monoclinic C13H10NO2P [C2] by r2SCAN+rVV10 → energy above the hull (EAH) 202 meV atom⁻¹, atomization energy per atom 5.29 eV per atom, mass density 1.44 g cm⁻³
monoclinic NdTaO4 (neodymium tantalum oxide) [P21/c] by r2SCAN meta-GGA → bulk modulus K 153 GPa
monoclinic RbMoF4 (rubidium molybdenum fluoride) [P21/c] by r2SCAN+U → Mo NQCC (absolute value) 5.70 MHz, highest ν_NQR(Mo) 1.67 MHz
monoclinic Y5SiSe5 [C2/m] by r2SCAN+rVV10 → reflectance dip wavelength 530 nm, reflectivity at the dip 22 %
BaPd3In2 [Cmcm] by r2SCAN meta-GGA → D(E_F) 0.32 per eV per atom
tetragonal Hf5PtZn4 intermetallic [P4/mmm] by r2SCAN meta-GGA → D(E_F) 0.50 per eV per atom
Tl3USe4 [P2/c] by r2SCAN+rVV10 → mean atomic volume 30.7 Å³/atom
cubic Mn3Ni intermetallic [Fm-3m] by r2SCAN meta-GGA → bare Drude plasma energy 5.14 eV, lowest bulk plasmon energy 14.50 eV, percentage of solar radiation absorbed by an opaque slab 44 %, T_vis of a 10 nm film 27 %, mean imaginary part of the interband dielectric function from 800 to 2500 nm 25